{"formula": "reaction Mo(N(CH3)2)4* → Mo(N(CH3)2)3* + N(CH3)2* on Si-terminated tetragonal MoSi2(112) precovered with 6.1 Cl per nm²", "case": "1.65 nm² cell", "xc": "harmonic transition-state theory on r2SCAN+rVV10//rev-vdW-DF2", "remark": "the same calculation in rev-vdW-DF2 missed its lab check on clean surfaces' barriers; the surface itself rearranges; includes a transfer of charge that depends on the cell, and is probably overstated; the layer rearranges into a higher form than its reference, and a lower one may exist; the search may have missed a lower arrangement of the layer; may include a further rebuilding of the surface; may be too fast, as any rise to the separated fragments isn't counted", "log10 k_fwd (s⁻¹) at 200 °C": -13.2, "log10 k_fwd (s⁻¹) at 300 °C": -9.7, "log10 k_fwd (s⁻¹) at 400 °C": -7.2}
{"formula": "formation of 2 H* from surface-bound H₂ on the (0001) facet of Ru with an adlayer of 1.9 acetylacetonate ligands per nm²", "case": "1.59 nm² cell, acac: acetylacetonate", "xc": "harmonic transition-state theory on r2SCAN+rVV10//rev-vdW-DF2", "remark": "the same calculation in rev-vdW-DF2 missed its lab check on clean surfaces' barriers; an adsorbed state may be short-lived", "log10 k_fwd (s⁻¹) at 200 °C": 11.9, "log10 k_fwd (s⁻¹) at 300 °C": 12.2, "log10 k_fwd (s⁻¹) at 400 °C": 12.4}
{"formula": "CHCHC* → CHCC* + H* on C49 TiSi₂(021) (Si-terminated, a < c < b setting)", "xc": "harmonic transition-state theory on rev-vdW-DF2", "remark": "this method missed its lab check on barriers; a much lower path may exist", "log10 k_fwd (s⁻¹) at 200 °C": -1.4, "log10 k_fwd (s⁻¹) at 300 °C": 1.2, "log10 k_fwd (s⁻¹) at 400 °C": 3.0, "log10 of the reverse rate constant in s⁻¹ at 300 °C, per site at unit coverages": 3.5}
{"formula": "ligand loss from adsorbed Rh(cyclo[C(CH₂)CHCHCHCH])(chd) to give Rh(chd)* and cyclo[C(CH₂)CHCHCHCH]* on Rh(111)", "case": "chd: 1,3-cyclohexadiene", "xc": "harmonic transition-state theory on optB88-vdW//rev-vdW-DF2", "remark": "the same calculation in rev-vdW-DF2 missed its lab check on barriers; no saddle, as the path falls straight to the products", "log10 k_fwd (s⁻¹) at 200 °C": 10.7, "log10 k_fwd (s⁻¹) at 300 °C": 11.1, "log10 k_fwd (s⁻¹) at 400 °C": 11.3, "log10 of the reverse rate constant in s⁻¹ at 300 °C, per site at unit coverages": 7.7}
{"formula": "MoO₂Cl₂* → MoOCl₂* + O* on Mo(110) already carrying 7.1 × 10¹⁴ NH/cm²", "case": "1.12 nm² cell", "xc": "harmonic transition-state theory on RPBE//rev-vdW-DF2", "remark": "the layer rearranges into a higher form than its reference, and a lower one may exist; an adsorbed state may be short-lived; it may split as it lands; the layer has a lower arrangement that the search missed; the search may have missed a lower arrangement of the layer; may be too fast, as any rise to the separated fragments isn't counted", "log10 k_fwd (s⁻¹) at 200 °C": 8.6, "log10 k_fwd (s⁻¹) at 300 °C": 9.3, "log10 k_fwd (s⁻¹) at 400 °C": 9.8}
{"formula": "reaction CH₃CH* → CH₃* + CH* on Si-terminated PtSi(011) (axes b < a < c)", "xc": "harmonic transition-state theory on rev-vdW-DF2", "remark": "this method missed its lab check on barriers", "log10 k_fwd (s⁻¹) at 200 °C": -10.5, "log10 k_fwd (s⁻¹) at 300 °C": -6.3, "log10 k_fwd (s⁻¹) at 400 °C": -3.4}
{"formula": "acac(ads) + N₂H₄(ads) → Hacac(ads) + NH₂NH(ads) on Cu(111)", "case": "Hacac: acetylacetone (enol), acac: acetylacetonate", "xc": "harmonic transition-state theory on RPBE//rev-vdW-DF2", "remark": "a lower minimum lies just before the saddle", "log10 of the site-normalized forward rate constant in s⁻¹ at unit coverages, 200 °C": 8.2, "log10 of the site-normalized forward rate constant in s⁻¹ at unit coverages, 300 °C": 8.8, "log10 of the site-normalized forward rate constant in s⁻¹ at unit coverages, 400 °C": 9.3}
{"formula": "the reaction Al(CH3CH(CH3)O)(CH3)* → Al(CH3)* + CH3CH(CH3)O* on Al-terminated γ-TiAl(110)", "xc": "harmonic transition-state theory on rev-vdW-DF2", "remark": "this method missed its lab check on barriers", "log10 k_fwd (s⁻¹) at 200 °C": 7.0, "log10 k_fwd (s⁻¹) at 300 °C": 7.9, "log10 k_fwd (s⁻¹) at 400 °C": 8.6, "log10 of the reverse rate constant in s⁻¹ at 300 °C, per site at unit coverages": 8.8}
{"formula": "the reaction CH2C(C)CH2* → CH2CC* + CH2* on Al-terminated RuAl(100)", "xc": "harmonic transition-state theory on rev-vdW-DF2", "remark": "this method missed its lab check on barriers", "log10 k_fwd (s⁻¹) at 200 °C": -9.4, "log10 k_fwd (s⁻¹) at 300 °C": -5.3, "log10 k_fwd (s⁻¹) at 400 °C": -2.5, "log10 of the reverse rate constant in s⁻¹ at 300 °C, per site at unit coverages": 3.4}
{"formula": "the reaction SiCl2F* → SiCl2* + F* on Si-terminated MnP-type RhSi(011) (axes b < a < c)", "xc": "harmonic transition-state theory on RPBE//rev-vdW-DF2", "log10 k_fwd (s⁻¹) at 200 °C": 9.9, "log10 k_fwd (s⁻¹) at 300 °C": 10.4, "log10 k_fwd (s⁻¹) at 400 °C": 10.7, "log10 of the reverse rate constant in s⁻¹ at 300 °C, per site at unit coverages": 4.8}
{"formula": "loss of one F atom from adsorbed RhF₄ to the Al/Rh-terminated RhAl(110) surface, leaving RhF₃* and F*", "xc": "harmonic transition-state theory on optB88-vdW//rev-vdW-DF2", "remark": "the same calculation in rev-vdW-DF2 missed its lab check on barriers; further bonds break past the saddle", "log10 k_fwd (s⁻¹) at 200 °C": 7.8, "log10 k_fwd (s⁻¹) at 300 °C": 9.0, "log10 k_fwd (s⁻¹) at 400 °C": 9.9, "log10 of the reverse rate constant in s⁻¹ at 300 °C, per site at unit coverages": 13.1}
{"formula": "surface reaction CF₄_ads → CF₃_ads + F_ads on single-crystal Ir(111)", "xc": "harmonic transition-state theory on optB88-vdW//rev-vdW-DF2", "remark": "the same calculation in rev-vdW-DF2 missed its lab check on barriers", "log10 k_fwd (s⁻¹) at 200 °C": -7.4, "log10 k_fwd (s⁻¹) at 300 °C": -3.8, "log10 k_fwd (s⁻¹) at 400 °C": -1.3, "log10 of the reverse rate constant in s⁻¹ at 300 °C, per site at unit coverages": -5.4, "reactive sticking coefficient at 300 °C (log10)": -16.7}
{"formula": "elementary step Ti(C₂H₅)Br₃* + * → TiBr₃* + C₂H₅* on Al-terminated Al₃Ti(110)", "xc": "harmonic transition-state theory on optB88-vdW//rev-vdW-DF2", "remark": "the same calculation in rev-vdW-DF2 missed its lab check on barriers", "log10 k_fwd (s⁻¹) at 200 °C": 8.1, "log10 k_fwd (s⁻¹) at 300 °C": 9.1, "log10 k_fwd (s⁻¹) at 400 °C": 9.8}
{"formula": "process Ti(NH)I₂(a) → Ti(HI)NI(a) at the N/Ti-terminated TiN(100) surface", "xc": "harmonic transition-state theory on r2SCAN+rVV10//rev-vdW-DF2", "remark": "the same calculation in rev-vdW-DF2 missed its lab check on barriers", "log10 k_fwd (s⁻¹) at 200 °C": -17.9, "log10 k_fwd (s⁻¹) at 300 °C": -12.4, "log10 k_fwd (s⁻¹) at 400 °C": -8.6, "log10 of the reverse rate constant in s⁻¹ at 300 °C": 10.4}
{"formula": "reaction Al(N(CH3)2)Cl* → AlCl* + N(CH3)2* on Al-terminated θ-CuAl2(001)", "xc": "harmonic transition-state theory on rev-vdW-DF2", "remark": "this method missed its lab check on barriers; the surface itself rearranges", "log10 k_fwd (s⁻¹) at 200 °C": 2.7, "log10 k_fwd (s⁻¹) at 300 °C": 4.7, "log10 k_fwd (s⁻¹) at 400 °C": 6.0}
{"formula": "CH₂C* → CH₂* + C* on Ni(111)", "xc": "harmonic transition-state theory on RPBE//rev-vdW-DF2", "log10 k_fwd (s⁻¹) at 200 °C": -5.0, "log10 k_fwd (s⁻¹) at 300 °C": -1.9, "log10 k_fwd (s⁻¹) at 400 °C": 0.3, "log10 of the reverse rate constant in s⁻¹ at 300 °C, per site at unit coverages": 6.1}
{"formula": "reaction CH₂CCH(a) → CHCCH(a) + H(a) on IrSi(011), Si termination, b < a < c axis convention", "xc": "harmonic transition-state theory on r2SCAN+rVV10//rev-vdW-DF2", "remark": "the same calculation in rev-vdW-DF2 missed its lab check on barriers", "log10 k_fwd (s⁻¹) at 200 °C": -0.8, "log10 k_fwd (s⁻¹) at 300 °C": 1.7, "log10 k_fwd (s⁻¹) at 400 °C": 3.4, "log10 of the reverse rate constant in s⁻¹ at 300 °C, per site at unit coverages": 3.8}
{"formula": "reaction Al(CH3)2(Cp)* → Al(CH3)2* + (Cp)* on Al/Co-terminated CoAl(110)", "xc": "harmonic transition-state theory on optB88-vdW//rev-vdW-DF2", "remark": "the same calculation in rev-vdW-DF2 missed its lab check on barriers; a lower path, on which other bonds change too, may exist; further bonds break past the saddle", "log10 k_fwd (s⁻¹) at 200 °C": 10.7, "log10 k_fwd (s⁻¹) at 300 °C": 11.1, "log10 k_fwd (s⁻¹) at 400 °C": 11.3, "log10 of the reverse rate constant in s⁻¹ at 300 °C, per site at unit coverages": 2.7, "reactive sticking coefficient at 300 °C (log10)": 0.0}
{"formula": "decomposition of CH₃O* into HCHO* and H* over Ni/Si-terminated NiSi(010) (lattice constants ordered b < a < c)", "xc": "harmonic transition-state theory on optB88-vdW//rev-vdW-DF2", "remark": "the same calculation in rev-vdW-DF2 missed its lab check on barriers", "log10 k_fwd (s⁻¹) at 200 °C": -0.2, "log10 k_fwd (s⁻¹) at 300 °C": 1.8, "log10 k_fwd (s⁻¹) at 400 °C": 3.2, "log10 of the reverse rate constant in s⁻¹ at 300 °C, per site at unit coverages": -0.2}
{"formula": "the reaction SiHI* → SiI* + H* on Si-terminated tetragonal WSi2(112)", "xc": "harmonic transition-state theory on RPBE//rev-vdW-DF2", "remark": "the barrier may be too low, as DFT didn't follow the whole path", "log10 k_fwd (s⁻¹) at 200 °C": 7.1, "log10 k_fwd (s⁻¹) at 300 °C": 8.1, "log10 k_fwd (s⁻¹) at 400 °C": 8.8, "log10 of the reverse rate constant in s⁻¹ at 300 °C, per site at unit coverages": 5.8}
{"formula": "CCC* → C2* + C* on Al/Ir-terminated IrAl(110)", "xc": "harmonic transition-state theory on optB88-vdW//rev-vdW-DF2", "remark": "the same calculation in rev-vdW-DF2 missed its lab check on barriers", "log10 k_fwd (s⁻¹) at 200 °C": -1.4, "log10 k_fwd (s⁻¹) at 300 °C": 1.0, "log10 k_fwd (s⁻¹) at 400 °C": 2.8, "log10 of the reverse rate constant in s⁻¹ at 300 °C, per site at unit coverages": -0.3}
{"formula": "elementary step N₂_ads → 2 N_ads at the Si-terminated CoSi₂(111) surface", "xc": "harmonic transition-state theory on optB88-vdW//rev-vdW-DF2", "remark": "the same calculation in rev-vdW-DF2 missed its lab check on barriers; the surface itself rearranges; a much lower path may exist", "log10 k_fwd (s⁻¹) at 200 °C": -13.2, "log10 k_fwd (s⁻¹) at 300 °C": -9.3, "log10 k_fwd (s⁻¹) at 400 °C": -6.6, "log10 of the reverse rate constant in s⁻¹ at 300 °C, per site at unit coverages": 2.3, "reactive sticking coefficient at 300 °C (log10)": -21.4}
{"formula": "CH₃C(CH₂)(CH₃)NH₂* → CH₃C(CH₂)₂NH₂* + H* on the Mo/N-terminated β-Mo₂N(001) surface", "xc": "harmonic transition-state theory on r2SCAN+rVV10//rev-vdW-DF2", "remark": "the same calculation in rev-vdW-DF2 missed its lab check on barriers", "log10 k_fwd (s⁻¹) at 200 °C": 7.3, "log10 k_fwd (s⁻¹) at 300 °C": 8.2, "log10 k_fwd (s⁻¹) at 400 °C": 8.9, "log10 of the reverse rate constant in s⁻¹ at 300 °C, per site at unit coverages": 4.1}